Formula & Symmetry & Method & Total magnetic moment per atom [Bohr magnetons per atom] \\
\hline
orthorhombic Sr₄In₃Si & Pmm2 & r²SCAN & 0.00 \\
hexagonal Co₁₃Pt₃ & P6̄m2 & r²SCAN & 1.60 \\
CsBePuSe3 & P21/m & r2SCAN+rVV10 & 0.83 \\
monoclinic CoNi₂Bi₂S₂ & C2/m & r²SCAN & 0.00 \\
orthorhombic La₂Y₃In & Cmmm & r²SCAN & 0.00 \\
triclinic Pd₇CuAu₄ & P1̄ & r²SCAN & 0.05 \\
CrPdAl2 & P4/mmm & r²SCAN & 0.00 \\
monoclinic Ac₄SbBr₅ & C2/m & r2SCAN+rVV10 & 0.00 \\
monoclinic Sr₄PdIn & C2/c & r²SCAN & 0.07 \\
cubic Ac₂UNpN₆ & Fm3̄m & r²SCAN & 0.10 \\
monoclinic CrTiO₄ & C2/m & r2SCAN+U & 0.33 \\
MnFeZnN & R3m & r²SCAN & 0.00 \\